Calculations on the BeAl2O4(010) (Pnma)/Ge(100) (Fd-3m) interface with r2SCAN+rVV10 yield a work of separation of 0.773 J/m², a shortest distance across of 1.90 Å and an interface dipole of -0.428 eV.